Computed values

| compound | case | functional | remark | result |
|---|---|---|---|---|
| Li substituted at the Mo position in non-crystalline Mo₂C | site-averaged | r2SCAN | not checked against measurements; a learned potential made the glass | formation energy of the substitutional atom, bulk Li and Mo references 0.45 eV |
| amorphous gallium zinc oxide with an atomic Ga:Zn ratio of 1:5 | Zn atom (bonded to 4 O; 3.76 Å from the defect) at an O vacancy with one H 2.6 Å away (charge -1; as H on metal; the missing O was bonded to 1 Ga and 2 Zn; the metals nearest to the vacant site are Zn at 1.4 Å, Zn at 1.5 Å, Zn at 1.8 Å, Ga at 2.5 Å and Zn at 2.9 Å) | HSE06 on r2SCAN geometries | such values missed their lab check; a learned potential made the glass; it may ionize in a larger cell; metals trap two of the electrons, and in HSE06 such forms are almost never as stable as charge +1 | C_Q(⁶⁷Zn) 13.4 MHz |